Calculated properties

* V$_{8}$Ir (I4/mmm), (100) surface plane, 17.8 Å film: DFT-PBEsol work function 4.05 eV